First-principles data

FeAl3 (space group P4_2/mnm, no. 136), silicon-on-aluminum substitution, crystallographic position 8j, x/a = 0.34, y/b = 0.34, z/c = 0.26 | r²SCAN with HSE06 band edges (remark: further charges may be stable) | transition level ε(0/1+) measured from the VBM: 0.65 eV | donor ionization energy (0/1+): 0.01 eV
ordered Hf0.75Zr0.25O2 (space group I-42m, no. 121), aluminum-on-zirconium substitution | DD-RSH-CAM | transition level ε(1-/1+) measured from the VBM: 2.24 eV | transition level ε(1-/1+) measured down from the CBM: 4.97 eV
BaGa2Se4 (space group Cccm, no. 66), selenium interstitial | HSE06 | transition level ε(0/2+) measured from the VBM: 0.86 eV | transition level ε(0/2+) measured down from the CBM: 1.95 eV | acceptor ionization energy (1-/0): 2.66 eV | transition level ε(1-/0) measured down from the CBM: 0.15 eV
o-HfO2 (space group Pca2_1, no. 29), complex of an oxygen interstitial and a fluorine-on-oxygen substitution | PBE0 (remark: F_O–O_i(-1) has rearranged away from the named sites; the host may rearrange around F_O–O_i(-3)) | transition level ε(3-/1-) measured from the VBM: 5.89 eV
ordered Cd0.5Zn0.5Te (space group Cm, no. 8), tellurium-on-zinc antisite, Wyckoff position 2a (0.49, 0, 0.49) | r²SCAN+rVV10 with HSE06 band edges | transition level ε(2-/1-) measured from the VBM: 1.45 eV | transition level ε(2-/1-) measured down from the CBM: 0.39 eV
Zn3TeS2 (space group Cc, no. 9), fluorine-on-tellurium substitution | DD-RSH-CAM | transition level ε(1-/1+) measured from the VBM: 2.22 eV | transition level ε(1-/1+) measured down from the CBM: 0.86 eV
thortveitite-type In2Si2O7, oxygen vacancy defect, multiplicity 2, Wyckoff letter c, fractional position 0, 0, 0.5 | DD-RSH-CAM (remark: further charges may be stable) | transition level ε(0/2+) measured from the VBM: 5.31 eV | transition level ε(0/2+) measured down from the CBM: 1.21 eV
CdS (space group P6_3mc, no. 186), sulfur-on-cadmium antisite, Wyck. 2b, frac. coords. 1/3 2/3 0.25 | r²SCAN+rVV10 with HSE06 band edges | transition level ε(1+/2+) measured from the VBM: 0.16 eV | transition level ε(1+/2+) measured down from the CBM: 2.02 eV | transition level ε(0/1+) measured from the VBM: 0.74 eV | donor ionization energy (0/1+): 1.44 eV | acceptor ionization energy (1-/0): 1.74 eV | transition level ε(1-/0) measured down from the CBM: 0.44 eV